Calculated properties

HSE06@PBE gives the (001) surface of GeSiO4 [P21] (7.0 Å film) a calculated band gap of 4.88 eV.
BLYP gives Ge3SiO8 [P2/m] a calculated band gap of 2.23 eV.
HSE06 gives the (010) surface of Os2P2NCl [Pc] (16.8 Å film) (remark: doubtful: so small a gap may close between the k-points) a calculated band gap of 0.08 eV.
PBE predicts that Ba5S12Sr3Zn4 [Pm] has a calculated band gap of 2.17 eV.
HSE06@PBE predicts that CdMoO6Te [P-421m] has a calculated band gap of 4.52 eV. As measured, it has a band gap of 3.59 eV (tetragonal).
PBE predicts that La4N2S3 (100) [Pnnm] (10.2 Å slab) (remark: doubtful: the cells may differ in a second way, such as a distortion that only some of them made, so their differences needn't come from the stated change) has a calculated band gap of 1.06 eV.
r2SCAN gives the (100) surface of IrRh2Sn [I4/mmm] (5.9 Å film) a calculated band gap of 0.00 eV.
HSE06@PBE gives GeN4Si2 [P21/m] a calculated band gap of 5.00 eV.